First-principles data

Within HSE06, Sb3O4F7 (P21/m) is found to have a theoretical band gap of 3.4 eV. Within HSE06, Ba4Mo3S7 (Fm-3m) is found to have a theoretical band gap of 1.7 eV. Within DD-r²SCANH, high-temperature clinoenstatite (magnesium metasilicate) is found to have a theoretical band gap of 8.9 eV. When MgSiO3 (enstatite, Pbca) is measured, the band gap is 8.8 eV (300 K, normal-incidence specular reflectance). Ag2MoO5 (P-1) was studied in r²SCANh, where its theoretical band gap equals 0.8 eV. tetragonal Hg$_{18}$GeS$_{20}$ (No. 111) was studied in HSE06, where its theoretical band gap equals 0.7 eV. CoNi3Ge2Si2 (Pmn21) was studied in r2SCAN, where its theoretical band gap equals 0.0 eV. cubic AlIn$_{7}$As$_{8}$ (No. 216) was studied in G0W0 with spin-orbit coupling, where its theoretical band gap equals 0.6 eV. monoclinic HfMgNd$_{2}$O$_{6}$ (No. 14) was studied in HSE06 (remark: 4f levels left out), where its theoretical band gap equals 6.1 eV. Within HSE06, TlAl3(BO3)4 (C2/c) is found to have a theoretical band gap of 3.6 eV. triclinic MoCrAs$_{22}$Te$_{12}$Se$_{24}$ (No. 1) was studied in HSE06, where its theoretical band gap equals 1.1 eV. Na3Li(C2O4)2 (P-1) was studied in HSE06, where its theoretical band gap equals 4.9 eV. Within PBE0, trigonal LaPbCaOF$_{5}$ (No. 156) is found to have a theoretical band gap of 6.3 eV.